DFT results

PBEsol on HSE06 geometries gives a Pt-for-Ga substitution in α-GaN (charge 0, spin 3/2, about C3v symmetry, nucleus: Ga with 4 N at 1.95 to 1.96 Å, 5.17 Å from the atom with the most spin) (remark: the isotropic part lacks core polarization) a ⁶⁹Ga isotropic hyperfine coupling of -1.97 MHz and a b(⁶⁹Ga) (axial hf term, A∥ = a + 2b) of 0.17 MHz.